According to r2SCAN, a neutral V vacancy (10-fold site) in ZrTiV2Si8 in P1 (36-atom cell) has a density of states N(E) averaged over approximately EF ± 0.4 eV of 0.374 states/eV per atom.
At the PBEsol level, a neutral vacant beryllium site (10-fold site) in Be₁₂W in I4/mmm, No. 139 (52-atom cell) shows a density of states N(E) averaged over approximately EF ± 0.4 eV of 0.157 states/eV per atom.
At the r2SCAN level, a neutral Hf vacancy (next to 2 C and 2 N) in Hf8C2N3 in C2/m (26-atom cell) shows a density of states N(E) averaged over approximately EF ± 0.4 eV of 0.435 states/eV per atom.
According to r2SCAN, neutral zirconium on the tantalum site in ZrTa₂ in Fd3̄m, No. 227 (24-atom cell) has a density of states N(E) averaged over approximately EF ± 0.4 eV of 1.770 states/eV per atom.